{"compound": "monoclinic GeBiTe2Se", "space_group": "C2, monoclinic", "method": "Hartree-Fock+SOC", "remark": "doubtful: it includes the strain energy of another functional's geometry", "energy of mixing ΔE_mix (reference states: GeBiTe3 and GeBiSe3, both in space group P-31m) [meV atom⁻¹]": 4.356}